DFT results

An In atom (bonded to 5 O; 3.87 Å from the defect) at an O vacancy holding one H (charge +1; as H on metal; the missing O was bonded to 2 In and 2 Zn; nearest metals Zn at 1.8 Å, Zn at 1.9 Å, In at 2.0 Å, In at 2.6 Å and In at 3.7 Å) in amorphous InGaZnO_x (In/Ga/Zn molar ratio 4/2/3) was studied in r2SCAN meta-GGA (remark: such values missed their lab check, which had only other elements; a learned potential made the glass), where its quadrupole coupling C_Q of ¹¹⁵In equals 217 MHz and its field-gradient asymmetry η equals 0.43.
a near-interface Si_C defect in SiO$_2$/4H-SiC(11-20) (0.3 Å into the 4H-SiC from interface 2, at a site bonded to 1 O + 3 Si) was studied in HSE06 hybrid DFT (remark: one site in one model; a metastable level; includes a wider rearrangement of the stack; its depth differs with its charge; this method missed its lab check; includes rebonding), where its vertical level above valence band of 4H-SiC (charge -1 to -2) equals 3.54 eV, its relaxation energy after the vertical transition (charge -1 to -2) equals 0.72 eV, its vertical level above valence band of 4H-SiC (charge -2 to -1) equals 1.75 eV, its relaxation energy after the vertical transition (charge -2 to -1) equals 1.07 eV and its mass-weighted displacement ΔQ between the charge states (-1/-2) equals 16.4 amu^½ Å.
an isolated neutral Cu–Ba atom pair (most stable electronic state found, E = 0 for the dissociated atoms) was studied in scalar-relativistic LDA (remark: not checked against measurements), where its interaction energy (2.2 Å apart) equals -1.391 eV and its interaction energy (2.4 Å apart) equals -2.039 eV.
Interstitial vanadium (V, which isn't a vacancy) in diamond cubic Si in Fd-3m (net spin 4 μB at charge +1 and 5 μB at charge 0) was studied in HSE06 hybrid DFT (remark: the spin is unsure; this level is far from its measurements), where its mass-weighted displacement ΔQ between the charge states (+1/0) equals 0.52 amu^½ Å and its largest displacement of an atom between the charge states (+1/0) equals 0.03 Å.
Within harmonic transition-state theory on rev-vdW-DF2, CNH(ads) → NH(ads) + C(ads) on Si-terminated Mo$_5$Si$_3$(110) (remark: this method missed its lab check on barriers) is found to have a log10 of the forward rate constant in s⁻¹ (200 °C) of -1.4, a log10 of the forward rate constant in s⁻¹ (300 °C) of 1.0, a log10 of the forward rate constant in s⁻¹ (400 °C) of 2.7 and a log10 of the backward rate constant in s⁻¹ (300 °C, per site at unit coverages) of -3.3.
The etch step (*O)Si(CH3)3 + HF(g) + NH3(g) → *OH + NH3(g) + SiF(CH3)3(g) (HF breaking the last Si-O back bond, with NH3 as the proton's relay) on hydroxylated (101) face of α-cristobalite (SiO$_2$) bearing 4.9 Q³ silanols per nm² (simulation cell of 1.63 nm²) was studied in rev-vdW-DF2//r2SCAN+rVV10 (remark: r2SCAN+rVV10 missed its lab check on barriers; a higher saddle may lie on the way; a lower path may exist; other bonds change too; the saddle covers only a later part of the step; the saddle covers only part of the step), where its reverse barrier (from the adsorbed products) equals 0.84 eV.
Within transition-state theory on optB88-vdW//r2SCAN+rVV10 (no better than guessing on published processes), the initial uptake of bis(ethylcyclopentadienyl)ruthenium after the inhibitor butylphosphonic acid (100 Pa; a layer with a one-molecule gap in each cell wherever it stays, which leaves SiOCH with none) on bare Mo(110) versus methylated amorphous SiO2 (a model of SiOCH), with 2.8 Si-CH3 and 1.4 OH per nm² (precursor at 10 Pa) (remark: r2SCAN+rVV10 missed its lab check on sticking probabilities; first steps on ideal surfaces, not a film's selectivity; one patch of a glass that a learned potential made; the limits are for a further step that takes 1 s or no time; the slab may have a lower form; this approach missed its lab check on selectivity; uptake on Mo(110) may be too low; uptake on SiOCH may be too high) is found to have a lower limit of log10 of the uptake rate on Mo(110) over that on SiOCH (150 °C) of -32.2 and a upper limit of log10 of the uptake rate on Mo(110) over that on SiOCH (150 °C) of -28.5.
Within ωB97M-V//r2SCAN+rVV10, the reaction N-H* + HfCl4 → N-HfCl3* + HCl at a full inhibitor layer of dichlorodimethylsilane (bound by SiMe2Cl2 + H* → SiC2H6Cl* + HCl; 2.6 per nm²), less one molecule per cell, on amorphous Si3N4 with 4.3 NH2 and 4.3 NH per nm² (1.16 nm² cell) (remark: not checked against measurements; from a constrained structure, not a true saddle; its edge-sharing tetrahedra may be unusually reactive; one patch of a glass that a learned potential made; the products lie above the transition state; the slab has a lower form) is found to have a transition-state energy (relative to the separated reactants) of -0.63 eV and a shift of the transition-state energy by the inhibitor (inhibited less uninhibited surface, each at its best site) of 0.69 eV.
The reaction O-H* + AlMe2Cl → O-AlMeCl* + CH4 (first ligand exchange) on hydroxylated monoclinic HfO2(-111), with 2.3 terminal OH and 2.3 bridging OH per nm² (in-plane supercell area of 1.31 nm²) was studied in r2SCAN+rVV10 (remark: this method missed its lab check on barriers), where its activation barrier (from the adsorbed state) equals 0.66 eV, its transition-state energy (relative to the separated reactants) equals -2.00 eV and its reverse barrier (from the adsorbed products) equals 1.64 eV.
A Cl atom (bonded to In) of intact adsorbed InCl3 on Ru(0001), with a quarter layer of O in hcp hollows (2×2) (coverage 0.99 per nm²) was studied in PBEsol ΔSCF on r2SCAN+rVV10 geometries (remark: not checked against measurements; partly dissociated, with a bond stretched by over 18%; at best metastable, as a reacted form is lower), where its core-level Cl 2p3/2 binding-energy shift (relative to Cl bonded to In in gaseous InCl3, after adding the adsorbate-free surface's work function) equals -2.77 eV.
interstitial-type O defect near the boundary of non-crystalline SiO$_2$ on non-crystalline InGaZnO$_4$ (1.7 Å into the amorphous InGaZnO4 from interface 2, bonded to 1 O at charge +2, bonded to 1 Ga + 1 In + 1 Zn at charge -2) was studied in r2SCAN meta-GGA (remark: one site in one model; the glass itself may hold the carrier; not converged with the cell's size; the same calculation in HSE06 missed its lab check), where its transition level above valence band of amorphous InGaZnO4 (0/-2) equals 1.02 eV.
Within a collision-limit estimate on PBE0-D3(BJ) with Lindemann falloff, the gas-phase reaction N2O → N2 + O (remark: not checked against measurements; the products need a change of spin) is found to have a log10 of an upper bound on the rate constant in s⁻¹ (300 °C, in 100 Pa of N2) of -8.5.
Within r2SCAN+rVV10 on rescaled r2SCAN geometries, Br at an interstitial site in CuAl$_2$ in I4/mcm (most stable site, Br next to 4 Al and 4 Cu, host Al displaced off the lattice sites, Br taken from Br2 gas) (remark: not checked against measurements; the small cell strains the interstitial, raising its energy) is found to have a solution energy (without zero-point energy) of 2.43 eV and a solution energy (with zero-point energy from r2SCAN) of 2.45 eV.
Within optB88-vdW//rev-vdW-DF2, the reaction Mo(CH2CHCH2)Cp(CO)2* → Mo(CH2CHCH2)(CO)2* + (Cp)* on Mo(110) precovered with 4.6 NH per nm² (in-plane cell area 1.75 nm²) (remark: the same calculation in rev-vdW-DF2 missed its lab check on clean surfaces' barriers; a lower path may have been missed; only an estimate, as no saddle converged; DFT didn't follow the whole path) is found to have an activation barrier from the adsorbed reactant of 2.14 eV and an energy of the transition state relative to the gas-phase reactant of -2.33 eV.
Within RPBE on r2SCAN geometries, Ru_Sc at the (111) SISF in Al$_3$Sc in Pm-3m (1/3[-1-12] translation across the fault plane) (remark: not checked against measurements; the reference site may not be converged; a lower structure may be missing) is found to have a segregation energy (on the site nearest the fault plane, negative if bound) of -0.451 eV.
Within r2SCAN meta-GGA, the defect pair of aluminum and off-center oxygen, each replacing one iridium atom, in Ir in Fm-3m (108-site cell, d$_{pair}$ = 4.85 Å, site-to-site distance 4.72 Å, no host neighbors in common, CN(O–Ir) = 3) is found to have a shortest O-Ir distance of 2.00 Å and a displacement of O off the lattice site of 1.12 Å.
Within r2SCAN meta-GGA, an O atom (bonded to 1 In, 1 Ga and 1 Zn; 2.28 Å from the defect) at an O vacancy holding two H (charge +2; as one H on metal and a hydroxyl; the missing O was bonded to 2 Ga and 1 Zn; nearest metals Ga at 1.8 Å, Zn at 1.9 Å, Ga at 2.4 Å, In at 2.8 Å and Zn at 3.6 Å) in amorphous InGaZnO$_4$ cooled from the melt at 270 K/ps (remark: such values missed their lab check; a learned potential made the glass; includes a lasting rearrangement of the glass) is found to have a quadrupole coupling C_Q of ¹⁷O of -4.64 MHz and a field-gradient asymmetry η of 0.86.
O migration by the interstitial mechanism in TiAl3 in I4/mmm (in the fastest direction, nearly isotropic, under 1 bar each of H2O and H2, as if the solution stayed dilute and no compound formed) was studied in r2SCAN + harmonic transition-state theory (remark: not checked against measurements; beyond the dilute limit, so only a formal value), where its log10 of the permeability in atoms/(m s) (400 °C) equals 17.7 and its log10 of the permeability in atoms/(m s) (800 °C) equals 19.0.
Within DFT (PBEsol), the (31-44) twin in hcp Zr (remark: the same calculation in r2SCAN missed its lab check; a lower structure may exist; may depend on the cell's size; the boundary is a wide layer) is found to have a grain boundary energy of 0.652 J/m².
Within PBE0-D3(BJ)//ωB97X-D3(BJ), the electron-induced loss of a singly charged chlorine cation from gas-phase WF$_3$Cl leaving neutral WF$_3$ and 2 free electrons (remark: not checked against measurements; a ground state's spin is unsure) is found to have a thermochemical threshold energy at 0 K of 16.68 eV.
the gas-phase reaction B(OtBu)3 → B(OH)(OtBu)2 + Me2C=CH2 was studied in r2SCAN-D4//PBE0-D3(BJ) (remark: not checked against measurements), where its reaction enthalpy at 298 K equals 59.5 kJ/mol.
the aqueous species Ge(H$_3$SiO$_4$)(OH)$_4$⁻ (trigonal bipyramidal, singlet, ligand bound by 1 O, protonated at O ×3; ligand, in any protonation state: silicate) was studied in ωB97M-V/SMD//B3LYP-D4 with 12 explicit outer waters, where its total intrinsic atomic orbital charge on the outer waters equals -0.18 e.
Within r2SCAN+rVV10, Ir4 cluster on Cu(111) (adsorbed without reacting with the surface) (remark: this method missed its lab check; a larger cell may hold a lower, longer shape) is found to have an energy of the heaped or upright form less the flat-lying form of 1.86 eV.
Within HSE06 hybrid DFT, N at the O position in corundum (Al$_2$O$_3$) (charge +2, spin 1/2, about C1 symmetry, nucleus: Al with 5 O at 1.85 to 1.99 Å and 1 N at 1.96 Å, 1.96 Å from the atom with the most spin) (remark: the isotropic part lacks core polarization) is found to have an isotropic ²⁷Al hyperfine coupling a of -20.0 MHz and an axial ²⁷Al hyperfine coupling b (A∥ = a + 2b) of 0.55 MHz.